{"compound": "TaWC2", "space_group": "P4/mmm", "system": "-1.5% equibiaxial strain in (001)", "method": "DFT-PBEsol", "perpendicular strain ε_⊥ along the (001) normal [%]": 0.449}